According to rev-vdW-DF2//r2SCAN+rVV10, the reaction H2O(g) → O(surface) + H2(g) on initially bare NiSi(010) surface (Pnma, shortest axis b) at an adsorbed O coverage of 10.6 nm⁻² (1.13 nm² cell) (remark: not checked against measurements; a rebuilt layer, which a real surface needn't reach; the starting surface has a lower form) has a ΔEr averaged over coverage from 0 to this value of -1.46 eV. According to r2SCAN+rVV10, the reaction N(g) → N(surface) on initially bare Ir(100), after adsorbing 0.9 N per nm² (1.18 nm² cell) (remark: this method missed its lab check) has a ΔEr averaged over coverage from 0 to this value of -5.08 eV.